Calculations on In on Si's site in diamond cubic Si (space group Fd-3m) (charge 0, spin 1/2, about Cs symmetry, nucleus: Si with 4 Si at 2.35 to 2.36 Å, 6.14 Å from the atom with the most spin, mean of 2 alike) with PBEsol on HSE06 geometries (remark: the cell is far too small for this state) yield a Voronoi spin population of the atom of 0.017 electrons.